Simulation summary

r2SCAN gives ScInZr2O4 (space group Cmmm) a density of states within about 0.2 eV of the Fermi level of 0.377 states/eV per atom. HSE06 predicts that Cu5Ni (space group P4/mmm, #123) has a density of states within about 0.2 eV of the Fermi level of 0.299 states/eV per atom. HSE06 gives LaRh2Si2N (space group I4/mmm) a density of states within about 0.2 eV of the Fermi level of 0.254 states/eV per atom, a shear modulus (Hill average) of 84.25 GPa, a Young's modulus (Hill average) of 219.1 GPa, an elastic constant C11 of 257.9 GPa, an elastic constant C12 of 144.3 GPa and an elastic constant C13 of 122.0 GPa. r2SCAN+rVV10 gives NiTa7 (space group P4/mmm) (on the lattice of TiTa7) a density of states within about 0.2 eV of the Fermi level of 0.749 states/eV per atom. sX-LDA gives Ge5Si2C (space group Cmm2, #35) (under an applied pressure of 16 GPa) a density of states within about 0.2 eV of the Fermi level of 0.036 states/eV per atom. PBEsol gives Pd3CuGa2 (space group P4/mmm, #123) a density of states within about 0.2 eV of the Fermi level of 0.348 states/eV per atom, a Drude plasma energy (mean over directions) of 6.591 eV, a Drude plasma energy (in the basal plane) of 7.324 eV, a Drude plasma energy (along c) of 4.798 eV, a resistivity times mean free path, ρλ (mean over directions) of 9.738 10⁻¹⁶ Ω m² and a resistivity times mean free path, ρλ (in the basal plane) of 7.855 10⁻¹⁶ Ω m². LDA predicts that TaCo2B2 (space group I4/mmm, #139) (-1.5% (110) biaxial strain) has a density of states within about 0.2 eV of the Fermi level of 0.559 states/eV per atom. TM predicts that NiAs-type SnCu (+2.4% (10-10) biaxial strain) has a density of states within about 0.2 eV of the Fermi level of 0.331 states/eV per atom, a mean Fermi velocity of 11.30 10⁵ m/s, an energy relative to the unstrained cell of 5.323 meV/atom and a mean in-plane stress, positive in tension of 3.044 GPa.